{"formula": "cubic KNaSn2O3", "sg": "P213, No. 198", "xc": "r²SCAN+rVV10", "shear modulus μ [GPa]": 24, "Young's modulus (Y) [GPa]": 57}
{"formula": "tetragonal LiMgOF", "sg": "P4/nmm, No. 129", "xc": "r2SCAN meta-GGA", "shear modulus μ [GPa]": 90, "Young's modulus (Y) [GPa]": 216}
{"formula": "tetragonal PdCu2Zn", "sg": "P4/mmm, No. 123", "xc": "r2SCAN meta-GGA", "shear modulus μ [GPa]": 65, "Young's modulus (Y) [GPa]": 173}
{"formula": "CaMgTe2", "sg": "I41/amd", "xc": "r²SCAN+rVV10", "shear modulus μ [GPa]": 29, "Young's modulus (Y) [GPa]": 71}
{"formula": "triclinic Cs7Zn12InSe16", "sg": "P1, No. 1", "xc": "r²SCAN+rVV10", "shear modulus μ [GPa]": 16, "Young's modulus (Y) [GPa]": 41}
{"formula": "trigonal CsRbNi12In14", "sg": "P-3m1, No. 164", "xc": "r²SCAN+rVV10", "shear modulus μ [GPa]": 33, "Young's modulus (Y) [GPa]": 81}
{"formula": "orthorhombic MgZnGa2Al2Te2Se6", "sg": "Cmm2, No. 35", "xc": "r²SCAN+rVV10", "shear modulus μ [GPa]": 23, "Young's modulus (Y) [GPa]": 59}
{"formula": "tetragonal PbSi9O20", "sg": "I-4, No. 82", "xc": "r2SCAN meta-GGA", "shear modulus μ [GPa]": 24, "Young's modulus (Y) [GPa]": 55}